Computed values

monoclinic HfO2 (P21/c), W on Hf's site next to Y on Hf's site, charge -1, spin 1, about C1 symmetry by DD-PBE0 on HSE06 geometries -> total spin population on the Hf atoms 0.07 electrons, total spin population on the O atoms 0.44 electrons, total spin population on the W atoms 1.49 electrons, total spin population on the Y atoms 0.00 electrons